LDA gives trigonal Cu3In intermetallic (#164) (at 6 GPa) (remark: doubtful) a density of states within about 0.2 eV of the Fermi level of 0.295 states/eV per atom.